First-principles data

Calculations on the initial uptake of bis(ethylcyclopentadienyl)ruthenium after the inhibitor methanesulfonic acid (100 Pa; a layer with a one-molecule gap in each cell wherever it stays, which leaves SiOCH with none) on uncovered Cu(111) compared with a SiOCH surrogate, methylated amorphous SiO2 carrying 2.8 Si-bound CH3 and 1.4 OH per nm² (precursor at 10 Pa) with transition-state theory on r²SCAN+rVV10 (no better than guessing on published processes) (remark: this method missed its lab check on sticking probabilities; first steps on ideal surfaces, not a film's selectivity; one patch of a glass that a learned potential made; the slab may have a lower form; this approach missed its lab check on selectivity; uptake on Cu(111) is rough; uptake on SiOCH may be too high) yield a log10 of the uptake rate on Cu(111) over that on SiOCH (250 °C) of 6.2.